Simulation summary

Within r²SCAN+D4, alpha-tetraphosphorus tetrasulfide is found to have a calculated band gap of 2.23 eV.
Within DFT-HSE06, CsLiIn (I4̄2m, tetragonal) is found to have a calculated band gap of 0.72 eV.